| Formula | Case | Method | Remark | Result |
|---|---|---|---|---|
| freestanding HfO₂ membrane with (1̄11) faces and 5 cation layers, derived from the monoclinic P21/c polymorph | double-sided H₂O adsorption, 4 per side per 44 Å² cell | r2SCAN on r2SCAN+rVV10 geometries | not checked against measurements; some molecules are loosely bound and turn easily; sensitive to the arrangement of H | magnitude of the vacuum-level step across the film 0.06 eV |
| slab model of the tetragonal Hf₀.₅Zr₀.₅O₂ (101) surface (P42/nmc, free-standing, 3 cation layers) | indexed using lattice parameters 3.6, 3.6 and 5.2 Å, alternating planes of hafnium and zirconium, uptake of 4 H₂O per 45 Å² cell on each face | r2SCAN+rVV10 | not checked against measurements; it may have no barrier to the lower form; sensitive to the arrangement of H; only metastable | magnitude of the vacuum-level step across the film 0.03 eV; IP − IP_bare (each from the bulk valence band edge and averaged over both faces) -1.81 eV |
| slab model of the tetragonal ZrO₂ (112) surface (P42/nmc, free-standing, 8 cation layers) | indices for (a, b, c) = (3.6, 3.6, 5.2) Å, 4 H₂O(ads) per 37 Å² on each side | r2SCAN+rVV10 | not checked against measurements; it may have no barrier to the lower form; sensitive to the arrangement of H; only metastable | magnitude of the vacuum-level step across the film 0.01 eV; IP − IP_bare (each from the bulk valence band edge and averaged over both faces) 0.10 eV |
| freestanding (101)-oriented rutile TiO₂ (P42/mnm) film 6 cation layers thick | 1 adsorbed NH₃ per face in a 2×1 cell (50 Å²) | r2SCAN on r2SCAN+rVV10 geometries | not checked against measurements; sensitive to the arrangement of H | magnitude of the vacuum-level step across the film 0.00 eV |
| a free-standing (01-12) film of 8 cation layers cut from α (corundum, R-3c) Ga2O3 | indexed on a 5.0 × 5.0 × 13.4 Å cell, with 3 H2O taken up on each face per 27 Å² cell | PBEsol on r2SCAN+rVV10 geometries | not checked against measurements; some molecules are loosely bound and turn easily; sensitive to the arrangement of H | magnitude of the vacuum-level step across the film 0.01 eV |
| freestanding (101)-oriented rutile SnO₂ (P42/mnm) film 6 cation layers thick | double-sided NH₃ adsorption, 1 per side per 27 Å² cell | PBEsol on r2SCAN+rVV10 geometries | not checked against measurements; sensitive to the arrangement of H | magnitude of the vacuum-level step across the film 0.00 eV |
| unsupported (110) nanosheet of 10 cation layers taken from cubic rock-salt MgO (Fm-3m) | 1 adsorbed H₂O per face in a 2×2 cell (50 Å²) | r2SCAN on r2SCAN+rVV10 geometries | not checked against measurements; sensitive to the arrangement of H | magnitude of the vacuum-level step across the film 0.01 eV |
| isolated slab of 8 cation layers cleaved from bulk Fm-3m fluorite CeO₂ parallel to (110) | double-sided H₂O adsorption, 1 per side per 42 Å² cell | PBEsol on r2SCAN+rVV10 geometries | not checked against measurements; sensitive to the arrangement of H | magnitude of the vacuum-level step across the film 0.05 eV |
| unsupported (0001) slab of corundum-type α-Al₂O₃ (space group R3̄c) containing 8 cation layers | indices for (a, b, c) = (4.8, 4.8, 13.0) Å, 3 H₂O(ads) per 20 Å² on each side | r2SCAN on r2SCAN+rVV10 geometries | not checked against measurements; sensitive to the arrangement of H | magnitude of the vacuum-level step across the film 0.01 eV |